At the DFT (r2SCAN) level, an O atom (bonded to 3 In; 2.21 Å from the defect) at an O vacancy (charge 0; the missing O was bonded to 3 In and 1 Zn; nearest metals In at 1.5 Å, In at 2.0 Å, Zn at 2.8 Å, In at 2.8 Å and In at 3.3 Å) in low-density a-InGaZnO4 (ρ = 5.24 g/cm³) (remark: such values missed their lab check; a learned potential made the glass) shows a C_Q(¹⁷O) of -3.79 MHz and an EFG asymmetry parameter η of 0.69.